Computed values

Within HSE06 (partly with r²SCAN force constants) + T-matrix and Boltzmann transport, a lead-for-aluminum substitution (Pb_Al) in wurtzite AlN (defects of charge -1, no scattering by free electrons or holes, mean over crystal directions) (remark: the same calculation in r2SCAN missed its lab check on dopants that give free carriers; the defect's scattering is probably a little low) is found to have a defect concentration for a 10% reduction in lattice thermal conductivity at room temperature of 1.2e+18 cm^-3 and a defect concentration for a 50% reduction in lattice thermal conductivity at room temperature of 2.7e+19 cm^-3.

V_O in GaInZnO4 (R3m) (ordered structure, O site coordinated by 1 Zn and 3 In, neutral charge state, defect concentration 1×10²⁰ cm⁻³) was studied in r²SCAN + T-matrix and Boltzmann transport (remark: this method missed its lab check; the real, disordered material conducts heat much less well; a lower structure may have been missed; this charge state may not be the stable one), where its average inverse phonon lifetime due to defects at 0.5 THz equals 0.12 ns⁻¹, its average inverse phonon lifetime due to defects at 1 THz equals 3.0 ns⁻¹, its average inverse phonon lifetime due to defects at 1.5 THz equals 130 ns⁻¹, its average inverse phonon lifetime due to defects at 2 THz equals 71 ns⁻¹, its average inverse phonon lifetime due to defects at 3 THz equals 51 ns⁻¹ and its average inverse phonon lifetime due to defects at 4 THz equals 62 ns⁻¹.

Within ωB97M-V//r²SCAN+rVV10, the reaction Ge-H* + SiCl4 → Ge-SiCl3* + HCl (ligand exchange on a hydrogen-ended surface) on Ge(100)-(2×1), with one H on each dimer atom (1.28 nm² cell) (remark: not checked against measurements) is found to have a transition-state energy relative to the adsorbed state of 2.07 eV, an apparent barrier referenced to separated reactants of 1.63 eV, a reverse barrier from the adsorbed products of 1.60 eV and an energetic span δE, max(E_j − E_i) with state j after state i, desorption included of 2.07 eV.

A chromium-for-gallium substitution (Cr_Ga) in ZB GaAs (N↑ − N↓ equivalent to 2 μB at q = +1 and 3 μB at q = 0) was studied in HISS (remark: may be a broken-symmetry spin state; such values missed their lab check), where its luminescence band width at 0 K for capture of an electron by the defect with charge +1 equals 0.11 eV.

Within HSE06 ΔSCF, an Al atom (bonded to 5 O at 1.78 to 1.95 Å; 5.3 Å into the amorphous Al2O3 from the interface) in a stack of Al2O3 on In0.5Ga0.5As(110) (remark: atoms' shifts narrowly missed their lab check; one small model of the interface; the alloy is an ordered stand-in; the frozen core made Al's shifts 12% off in test molecules) is found to have an Al 2p chemical shift from the average binding energy in the bulk-like region of the amorphous Al2O3 of 0.14 eV.

A hafnium-for-strontium substitution (Hf_Sr) in cubic TiSrO3 was studied in HSE, where its nearest-neighbour Hf–O distance, charge state +2 equals 2.03 Å and its off-centre displacement of the Hf atom at charge +2 equals 0.77 Å.

Within ωB97M-V//ωB97X-D3(BJ), the gas-phase dissociation SiMe2(nPr) → SiMe2 + nPr (remark: not checked against measurements) is found to have a bond strength (BDE, 0 K) of 2.40 eV.

Within PBEsol on r²SCAN geometries, 1/2[1-10](110) slip in ZnS (F-43m) (remark: not checked against measurements) is found to have an unstable stacking energy, atoms relaxed only perpendicular to the fault plane of 1124 mJ/m².

Within PBEsol + Boltzmann transport with a constant mean free path, Re3As7 (Im-3m) (r2SCAN structure) (remark: not checked against measurements) is found to have a Δρ_⊥/ρ_0 (orbital, averaged over three axes, Bλ = 100 T·nm) of 4.1 %, a Δρ_⊥/ρ_0 (orbital, averaged over three axes, Bλ = 1000 T·nm) of 93 %, a longitudinal orbital magnetoresistance Δρ/ρ at Bℓ = 100 T nm, averaged over three axes of 1.8 % and a longitudinal orbital magnetoresistance Δρ/ρ at Bℓ = 1000 T nm, averaged over three axes of 27 %.

The complex formed by a fluorine-for-oxygen substitution and an oxygen-site vacancy (F_O–V_O) in m-ZrO2 (charge state -1, at two O sites coordinated by 4 Zr at 2.15–2.27 Å and 3 Zr at 2.05–2.16 Å, respectively) was studied in r²SCAN, where its QTAIM charge of a single Zr atom 3.0 Å away from the defect centre equals 2.66 e, its QTAIM charge of a single O atom 3.0 Å away from the defect centre equals -1.30 e, its QTAIM charge of a single O atom 3.2 Å away from the defect centre equals -1.37 e, its QTAIM charge of a single O atom 3.3 Å away from the defect centre equals -1.31 e, its QTAIM charge of a single Zr atom 3.5 Å away from the defect centre equals 2.65 e and its QTAIM charge of a single Zr atom 3.7 Å away from the defect centre equals 2.33 e.

Within ωB97X-D3(BJ), gaseous WCl4(OH) (name: tetrachloro(hydroxo)tungsten) is found to have a zero-point vibrational energy of 0.515 eV, a lowest vibrational frequency in the harmonic approximation of 70 cm⁻¹ and a max. harmonic vib. freq. of 3852 cm⁻¹.

Within HSE06-D3(BJ)//r²SCAN+rVV10, MoCl5 adsorbed on a-Al2O3 (7.2 OH/nm²) (surface cell area 1.11 nm²) (remark: not checked against measurements; includes a rearrangement of the surface; one patch of a glass that a learned potential made; the reference surface relaxed to a lower form; the slab has a lower form) is found to have an adsorption energy of the intact molecule, negative when bound of -2.37 eV.

Within transition-state theory on HSE06-D3(BJ)//r²SCAN+rVV10 (no better than guessing on published processes), the initial uptake of PH3 with no inhibitor on bare Si(100), with buckled dimers (p(2×2)) versus methylated amorphous SiO2 (a model of SiOCH), with 2.8 Si-CH3 and 1.4 OH per nm² (precursor partial pressure 10 Pa) (remark: r2SCAN+rVV10 missed its lab check on sticking probabilities; first steps on ideal surfaces, not a film's selectivity; one patch of a glass that a learned potential made; the limits are for a further step that takes 1 s or no time; the slab may have a lower form; this approach missed its lab check on selectivity; uptake on bare Si may be too low) is found to have a lower-bound log10 uptake selectivity (rate on bare Si over rate on SiOCH) at 400 °C of 20.7, a lower-bound log10 uptake selectivity (rate on bare Si over rate on SiOCH) at 500 °C of 16.8, a lower-bound log10 uptake selectivity (rate on bare Si over rate on SiOCH) at 600 °C of 13.4, an upper bound of log₁₀ of the uptake rate on bare silicon relative to SiOCH at 400 °C of 22.6, an upper bound of log₁₀ of the uptake rate on bare silicon relative to SiOCH at 500 °C of 20.2 and an upper bound of log₁₀ of the uptake rate on bare silicon relative to SiOCH at 600 °C of 18.2.

cyclo[CH2CH2CH2CH2CH2]_ads → cyclo[CH2CH2CH2CH2CH]_ads + H_ads at the molybdenum (110) surface was studied in optB88-vdW//rev-vdW-DF2 (remark: the same calculation in rev-vdW-DF2 missed its lab check), where its activation barrier relative to the adsorbed reactant equals 0.75 eV and its E_TS relative to the gas-phase reactant equals 0.12 eV.

substitutional N on one Se site with an adjacent Se vacancy on the opposite side of free-standing monolayer 2H-WSe2 was studied in rev-vdW-DF2 (remark: such values missed their lab check), where its (+/0) donor level above the valence band equals 0.44 eV, its (+/0) donor level below the conduction band equals 1.15 eV, its (+1/0) charge transition level relative to the vacuum level equals -4.87 eV, its (0/-) acceptor level above the valence band equals 1.43 eV, its (0/-) acceptor level below the conduction band equals 0.17 eV and its (0/-1) charge transition level relative to the vacuum level equals -3.89 eV.

AlRu (Pm-3m) (uniaxial deformation normal to the (100) planes, Poisson effect suppressed) was studied in r²SCAN (remark: run without spin, though a magnetic state lies lower at the highest stress), where its minimum phonon frequency over q-points commensurate with a small supercell at a tensile strain of 12% (excluding acoustic modes at Γ, imaginary given as negative) equals 1.82 THz and its minimum phonon frequency over q-points commensurate with a small supercell at a tensile strain of 15% (excluding acoustic modes at Γ, imaginary given as negative) equals 0.85 THz.